Simulation summary

According to r2SCAN+rVV10 shifted to the HSE06 gap, RaCa2As2 [P-3m1] has a refractive index at 589 nm (across c) of 2.99 and a refractive index at 589 nm (along c) of 2.95.
At the r2SCAN level, La2IrPdAg [P4/nmm] shows a states at Fermi level with spin-orbit coupling of 0.34 per eV per atom.
According to r2SCAN, BaRhAl [Pnma] has a formation energy of -0.51 eV/atom.
According to r2SCAN+rVV10, C13H11BrF3NO4 [P-1] has a field gradient Vzz (N) of 5.27 ×10²¹ V/m², a field gradient's asymmetry (N) of 0.98, a quadrupole coupling size (N) of 2.60 MHz, a highest NQR line (N) of 2.59 MHz, a field gradient Vzz (Br) of 78.2 ×10²¹ V/m² and a field gradient's asymmetry (Br) of 0.18.
According to r2SCAN, Ni4IrCu3 [P2/c] has a formation energy of 0.06 eV/atom.
At the r2SCAN level, CaLa5Ir4 [C2/m] shows an electrons per atom (filled shells, La 5d) of 2.2, a band centre from the Fermi level (filled shells, La 5d) of -2.38 eV, an electrons per atom (filled shells, La 4f) of 0.2, a band centre from the Fermi level (filled shells, La 4f) of -2.09 eV, an electrons per atom (filled shells, Ir 5d) of 8.1 and a band centre from the Fermi level (filled shells, Ir 5d) of -2.37 eV.
According to r2SCAN, NiCo2S4 [Fd-3m] has a bulk modulus of 135 GPa.
At the r2SCAN level, Hf2Rh5Sb [Pbam] shows a states at the Fermi level per eV per atom of its element (Hf 5d) of 0.024, a states at the Fermi level per eV per atom of its element (Rh 4d) of 0.077, a states at the Fermi level per eV per atom of its element (Sb 5s) of 0.006 and a states at the Fermi level per eV per atom of its element (Sb 5p) of 0.028.